Calculated properties

rhombohedral MgZrN2 [R-3m], (0001) biaxial strain, ε∥ = +2%, ε⊥ = 0 by hybrid DFT (HSE06) -> theoretical lowest direct bandgap 3.199 eV
orthorhombic LiZnCl3 [Cmc21] by vdW-DF2 -> ΔHf -1.7 eV per atom
Ga4Se3S5 [P1], -2.4% biaxial strain in the (001) plane by hybrid DFT (HSE06) -> theoretical lowest direct bandgap 1.964 eV
HgZnSSe [R3m], -1% biaxial strain in the (0001) plane by PET-OMAD-S (machine-learned potential) -> lowest ω_opt(Γ) (< 0 if imaginary) 21.55 cm⁻¹
trigonal KTlS [P3m1] by N12 -> directional harmonic mean hole mass ⟨1/mh*⟩⁻¹ 1.242 m_e, Voigt–Reuss–Hill shear modulus 6.81 GPa, Young's modulus (Voigt–Reuss–Hill average) 17.56 GPa, stiffness matrix element C11 25.50 GPa, stiffness matrix element C12 8.82 GPa
tetragonal AuNa2Ag [I-4m2] by DFT (PBEsol) -> cell volume per atom 20 Å³/atom
trigonal InAl2As2Sb [P3m1] by DFT (PBEsol) -> B0 59 GPa
hexagonal Pd3Ag3Sn2 [P-6m2] by DFT (r2SCAN) -> cell volume per atom 17 Å³/atom
rhombohedral PbZn3Se4 [R3m] by DFT (r2SCAN) -> electron band mass 0.62 m_e
hexagonal Ta4AlC2As [P-6m2] by DFT (PBEsol) -> stiffness matrix element C33 331.6 GPa, stiffness matrix element C44 175.8 GPa, Poisson's ratio (Hill) 0.251, aggregate compressional wave velocity VP 5.539 km/s, polycrystalline transverse sound velocity 3.194 km/s, ΘD (elastic) 437.4 K
tetragonal Cs2PoI6 [I4/m] by HSEsol -> theoretical band gap 2.3 eV
monoclinic LuSbBr6 [C2] by DFT (r2SCAN) (remark: doubtful: it includes the strain energy of another functional's geometry) -> ΔHf -1.5 eV per atom
rhombohedral Sc3In3GaN7 [R3m] by PET-OMAD-S (machine-learned potential) -> stiffness matrix element C44 91.74 GPa, Poisson's ratio (Hill) 0.269, aggregate compressional wave velocity VP 7.019 km/s, polycrystalline transverse sound velocity 3.943 km/s, ΘD (elastic) 578.5 K
monoclinic Pt2Cl5F3 [Cm] by hybrid DFT (HSE06) (remark: without LO-TO splitting) -> top zone-centre optical mode 667 cm⁻¹
tetragonal Au2Ag [I4/mmm] by DFT (r2SCAN) -> theoretical band gap 0.0 eV
stannite Cu2HgSiTe4 [I-42m] by HISS -> cell volume per atom 28 Å³/atom
hexagonal SrCu3Ag2 [P6/mmm] by DFT (PBEsol) -> Voigt–Reuss–Hill shear modulus 34.49 GPa, Young's modulus (Voigt–Reuss–Hill average) 91.51 GPa, stiffness matrix element C11 120.8 GPa, stiffness matrix element C12 61.52 GPa, stiffness matrix element C13 66.67 GPa, stiffness matrix element C33 171.2 GPa
rhombohedral In3Al4Sb7 [R3m] by DFT (PBEsol) -> ΔHf -0.1 eV per atom
Ca2ZrTiN4 [P2/m], at 4 GPa by mTASK -> theoretical lowest direct bandgap 0.967 eV
Al3N2As [P63mc], on the lattice of Ga3N2As by DFT (r2SCAN) -> density of states N(E) averaged over approximately EF ± 0.4 eV 0.083 states/eV per atom
hexagonal ZrAuAl [P63/mmc] by BEEF-vdW -> cell volume per atom 19 Å³/atom
orthorhombic Al3B2As5 [Imm2], ε_biax = -1.5% in the (100) plane by hybrid DFT (HSE06) -> a 3.743 Å, b-axis length 18.41 Å, c lattice constant 5.355 Å, mass per unit volume 4.295 g/cc, mean NN distance 2.191 Å, shortest As–neighbor distance in the first coordination shell 2.066 Å
orthorhombic ordered BaSe0.8Te0.2 [Immm] by PET-OMat-S (machine-learned potential) -> cell volume per atom 39 Å³/atom
cubic RuCuAl6 [Fm-3m] by PET-OMAD-S (machine-learned potential) -> cell volume per atom 14 Å³/atom
tetragonal Sr2Ag [I4/mcm] by DFT (r2SCAN) -> density of states N(E) averaged over approximately EF ± 0.2 eV 0.805 states/eV per atom, directionally averaged bare plasma frequency 3.626 eV, bare in-plane plasma frequency ωp,ab 3.627 eV, free-carrier plasma energy in the c direction 3.624 eV, orientationally averaged ρλ figure of merit 19.96 10⁻¹⁶ Ω m², in-plane ρ0 × λ (⊥ c) 19.98 10⁻¹⁶ Ω m²
Hf2TiSiC4 [P3m1] by WC -> ΔHf -0.1 eV per atom
rhombohedral SrLa2SnO6 [R3] by r²SCAN+D3(BJ) -> electron band mass 0.56 m_e
hexagonal BaZnGe [P-6m2] by DFT (PBEsol) -> B0 46 GPa
NaIH6 [R-3m] by DFT (r2SCAN) -> theoretical lowest direct bandgap 1.616 eV
WC-type NbN [P-6m2], +1.2% shear strain between [11-20] and [0001] by hybrid DFT (HSE06) (remark: without LO-TO splitting) -> top zone-centre optical mode 572 cm⁻¹
triclinic BaAg2GeSSe3 [P1], +2% [100] uniaxial strain by evGW0@r²SCAN -> theoretical band gap 1.4 eV
stannite Cu2CdSiTe4 [I-42m], ε_biax = +1% in the (001) plane by DFT (r2SCAN) -> theoretical lowest direct bandgap 0.648 eV